DFT results

Compound  Symmetry  System  Functional  Lattice parameter along the a axis [Å]  b [Å]  Lattice parameter c [Å]  Density [g cm⁻³]  avg. NN distance r_NN [Å]  Minimum first-shell coordination distance d_min of B [Å]
Co3Ni5B4  Amm2  -1% biaxial strain in the (001) plane  DFT (PBE)  4.193  6.959  7.098  8.234  2.069  1.957